compound & system & theory & remark & formation energy referenced to solid Ru and gas-phase CH$_4$, H$_2$O, HF and H$_2$ [eV] \\
\hline
Ru(CF3C(O)CC(CF3)O)(hfac)(CO)2 adsorbed on Ru(0001) & hfac: hexafluoroacetylacetonate & RPBE//rev-vdW-DF2 & the same calculation in rev-vdW-DF2 missed its lab check & 27.57 \\